First-principles data

## HfO₂ in the polar orthorhombic Pca2_1 phase, epitaxially strained to the (101) plane of the polar phase at +3% biaxial strain, in its own lowest-energy orientation
PBEsol results
remark: not checked against measurements
calculated energy gap: 4.3 eV

## Sr-doped polar orthorhombic Hf₀.₅Zr₀.₅O₂ (Pca2₁) with Sr on 3.12% of cation sites and charge-compensating vacancies on 1.56% of O sites, εxx = εyy = -3% referred to the polar phase's (111) plane, this phase's own lowest-energy orientation, one SQS realization, Zr₁₆Hf₁₅SrO₆₃
HSE06 on r²SCAN+rVV10 geometries results
remark: not checked against measurements
calculated energy gap (counting any defect levels): 5.2 eV